| Compound | Space group | Functional | Remark | ΔHf [eV atom⁻¹] |
|---|---|---|---|---|
| trigonal NaCuTiF6 | P312 | r2SCAN meta-GGA | - | -3.01 |
| triclinic SrCaGe4O10 | P1 | MACE-MPA-0 (machine-learned potential) | - | -2.22 |
| La2Ag2SiSn | P3m1 | PET-OMAD-S (machine-learned potential) | - | -0.64 |
| tetragonal CoNi3Cu2 | P4mm | HSE06 hybrid DFT | doubtful: it includes the strain energy of another functional's geometry | 0.04 |